Computed values

## Ag2CuCdCl6 (P1)
r2SCAN results
energy separation to the next valence band of the same spin: 0.01 eV

## K3Ba2PuO6 (C2/m)
r2SCAN results
energy separation to the next valence band of the same spin: 0.00 eV

## Li2OsBr6 (P-31m)
r2SCAN+rVV10 results
energy separation to the next valence band of the same spin: 0.39 eV

## Cu2PtBr5 (P1)
r2SCAN+rVV10 results
energy separation to the next valence band of the same spin: 0.07 eV